Computed values

Within the study of adsorption in HSE06+D4 (starting from r²SCAN+rVV10's structures), the (110) facet of TlIn₇P₈ [P4̄2m] is found to have a HSE06+D4 adsorption energy of sulfur of -0.36 eV.